First-principles data

Task: estimate the PBE0-D3(BJ)//ωB97X-D3(BJ) result for electron-attachment-induced PF3 loss from gas-phase IrH(PF3)3 giving IrH(PF3)2⁻ (remark: not checked against measurements).
Answer: E_th (thermochemical, 0 K) 0.14 eV

Q: What does RPBE//rev-vdW-DF2 give for the reaction Ta(CH3)Cl2* → Ta(CH3)Cl* + Cl* on Al-terminated Al3Ta(110)?
A: The forward barrier E_a,fwd, referenced to the adsorbed reactant is 0.40 eV.